* ScLuLa2O6 [#187]: SOGGA me* 0.50 m_e